Q: What does DFT (r2SCAN) give for trigonal Zr2TlPbN (space group P3m1, trigonal) (remark: the magnetic order is undecided)?
A: The magnetic moment is 0.05 Bohr magnetons per atom.

Task: estimate the DFT (r2SCAN) result for KTh4As5 (space group R-3m).
Answer: mass per unit volume 7.62 g/cm³, ΔE vs. competing phases -1 meV/atom, crystal binding energy relative to isolated atoms 5.33 eV/atom and total density of states (TDOS) at EF 0.32 per eV per atom

Task: estimate the DFT (r2SCAN) result for Sr3PO4N (space group C2/m).
Answer: mass per unit volume 4.81 g/cm³, ΔE vs. competing phases 26 meV/atom and crystal binding energy relative to isolated atoms 5.46 eV/atom

Task: estimate the DFT code (PBE) result for the VN/HfO2 (2.1 nm)/SiO2 (0.7 nm) stack with 1 Ga in the cap plane, 3 vacancies in the oxygen plane and 4 vacancies in the contact plane.
Answer: Vth 0.387 V, log10 of the gate leakage current density -5.72 A/cm², channel charge density 4.33 10¹²/cm², EWF 4.60 eV and ideal work of separation 7.57 J m⁻²

Q: What does DFT (r2SCAN) give for orthorhombic MoNiSi (space group Pnma, orthorhombic)?
A: The formation energy from the elements is -0.48 eV/atom.

Q: What does DFT (r2SCAN) give for tetragonal Ni2OsIr2Pt (space group P4/mmm, tetragonal)?
A: The calculated Eg is 0.00 eV.

Task: estimate the DFT (r2SCAN) result for orthorhombic Na2NiO2 (space group Immm, orthorhombic).
Answer: formation energy from the elements -1.38 eV/atom

Task: estimate the DFT (r2SCAN) result for LaScCu4 (space group P6/mmm).
Answer: atomic volume 18.0 Å3/atom

Q: What does DD-RSH-CAM give for alpha-NaAlH4?
A: The calculated minimum direct energy gap less the fundamental gap with the dielectric-dependent range-separated hybrid DD-RSH-CAM is 0.16 eV.

Q: What does r2SCAN+rVV10 give for trigonal GaAl3As4(10-10) (space group P3m1, trigonal)?
A: The semilocal ionization energy is 5.40 eV and the depth of the conduction band minimum below the vacuum level in semilocal DFT is 3.70 eV.

Q: What does VASP (RPBE) give for Pd3Au/Pd(111) under −2% strain?
A: The minimum site-exchange energy with the second layer is 0.42 eV, the vertical distance of OH above the scaling line is 0.24 eV, the ORR overpotential is 0.591 V and the hydrogen evolution reaction (HER) overpotential is 0.22 V.

Task: estimate the hybrid DFT (HSE06) result for orthorhombic LaLuS3 (space group Pnma, orthorhombic).
Answer: calculated minimum direct band gap 3.45 eV

Task: estimate the HSE06+D3 result for trigonal ThZnPN (space group P3m1, trigonal).
Answer: calculated minimum direct band gap 2.44 eV, mass per unit volume 8.04 g/cm³ and ΔE vs. competing phases 135 meV/atom

Task: estimate the DFT (PBEsol) result for orthorhombic AcAl11GeO17N2 (space group Cmc21, orthorhombic).
Answer: total (electronic + ionic) dielectric constant ε0 for screening of a point charge 12.2

Task: estimate the DFT code (r2SCAN) result for a crystal of BP grown at anion share 0.4 and a temperature of 1100 °C, with beryllium doping of 10^19.55 per cm³.
Answer: log10 of the p-type carrier density in 1/cm³ 19.55, acceptor level EA 0.0727 eV and supersaturation Δμ 0.146 eV

Task: estimate the r2SCAN+rVV10 result for KTa2AsS2 (space group P63/mmc).
Answer: formation energy from the elements -1.11 eV/atom

Q: What does DFT (r2SCAN) give for TbIr2Si2 (space group I4/mmm) (remark: 4f levels left out)?
A: The calculated Eg is 0.00 eV.

Q: What does r2SCAN with independent particles and G0W0's gap, at long wavelengths give for monoclinic Sr3Ca5Hf4O16 (space group C2, monoclinic) (gap: G0W0, wavelength: 589, thickness: 500)?
A: The independent-particle refractive index in the long-wavelength limit is 1.80 and the Δn(ω→0) in the IPA is 0.010.

Task: estimate the DFT (r2SCAN) result for tetragonal FePdSb (space group P4/nmm, tetragonal).
Answer: maximum atomic magnetic moment μ_max 3.04 Bohr magnetons, μ0M 0.66 T, absolute spin polarisation at the Fermi level 44 % and energetic preference for ferromagnetism over the lowest-lying alternative ordering 5 meV per magnetic atom

Q: What does r2SCAN+rVV10 give for monoclinic KSiHS (space group P21/m, monoclinic)?
A: The electron band mass is 0.41 m0.

Q: What does DFT (r2SCAN) give for tetragonal Ba2DyCu3O6 (space group P4/mmm, tetragonal)?
A: The atomic volume is 14.7 Å3/atom.

Q: What does r2SCAN+rVV10 give for tetragonal CaPtBe(110) (space group I41md, tetragonal)?
A: The surface energy γ is 1.25 J m⁻².

Task: estimate the DFT (r2SCAN) result for tetragonal DyCoSi3(110) (space group I4mm, tetragonal) (NM calculation).
Answer: surface energy γ 1.56 J m⁻²

Q: What does HSE (32% exact exchange) give for carbon-doped Al36Ga12N48 subjected to +1% strain?
A: The energy above the strain-free binary end members is 6 meV per cation.